Calculations on negative charge carriers (e⁻) in nickel rhodium arsenide (NiRhAs) in #129 with r²SCAN with spin–orbit coupling (remark: The undoped crystal's own electrons and holes change the coefficient by 10 μV/K or more up to 10²¹ per cm³ at 300 K, up to 10²¹ at 600 K and up to 10²¹ at 900 K, and the second set's often at heavier doping and lower temperature too. Those values hang on the overlap, and on giving electrons and holes the same relaxation time. r2SCAN can close a real gap. HSE06 gives these bands no gap) yield a Seebeck coefficient at 600 K (doping 1e+18 per cm³) of -10 μV/K, a Seebeck coefficient at 600 K (doping 1e+19 per cm³) of -10 μV/K, a Seebeck coefficient at 600 K (doping 1e+20 per cm³) of -10 μV/K and a Seebeck coefficient at 600 K (doping 1e+21 per cm³) of -9 μV/K.
Calculations on LN-type zinc metatitanate with r²SCAN yield a powder d of 11.0 pm/V, a largest d with pump and harmonic polarised alike of 25.6 pm/V and a Miller ratio of 0.118 pm/V.
With r²SCAN, we obtain for lanthanum copper antimonide (LaCuSb<sub>2</sub>) in #129 a plasma energy (a) of 5.7 eV and a plasma energy (c) of 1.5 eV.
With r²SCAN, we obtain for Mg2ZnSb2 in P3m1 a mean phonon frequency (Mg) of 186 cm-1, a mean phonon frequency (Zn) of 110 cm-1 and a mean phonon frequency (Sb) of 97 cm-1.
With r²SCAN with spin–orbit coupling, we obtain for electrons in Ba3Ga4O9 in P-1 a Seebeck coefficient at 900 K (doping 1e+18 per cm³) of -516 μV/K, a Seebeck coefficient at 900 K (doping 1e+19 per cm³) of -320 μV/K and a Seebeck coefficient at 900 K (doping 1e+20 per cm³) of -142 μV/K.
Calculations on BaCrTeO6 in C2 (at 600 K) with r²SCAN yield a frequency below which heat is carried (50%) of 58 cm-1 and a frequency below which heat is carried (90%) of 239 cm-1.
Calculations on p-type carriers in half-Heusler ScRhTe with r²SCAN with spin–orbit coupling (remark: The undoped crystal's own electrons and holes change the coefficient by 10 μV/K or more up to 10¹⁹ per cm³ at 900 K, and the second set's often at heavier doping and lower temperature too. Those values hang on the gap, and on giving electrons and holes the same relaxation time. r2SCAN usually makes a gap too narrow. HSE06 gives these bands a gap of 0.91 eV) yield a highest power factor over relaxation time (300 K) of 5.9 ×10¹⁰ W/(m K² s), a highest power factor over relaxation time (600 K) of 22 ×10¹⁰ W/(m K² s) and a highest power factor over relaxation time (900 K) of 44 ×10¹⁰ W/(m K² s).
Calculations on CsGd2Ag3Se5 in Cmcm with r²SCAN+rVV10 yield a rms displacement along one axis at 0 K (Cs) of 0.046 Å, a rms displacement along one axis at 0 K (Ag) of 0.049 Å, a rms displacement along one axis at 0 K (Gd) of 0.037 Å and a rms displacement along one axis at 0 K (Se) of 0.043 Å.